Calculated properties

When Cr2(SO4)3 (R-3) is calculated with rVV10, the spin moment of Cr is 2.35 μB.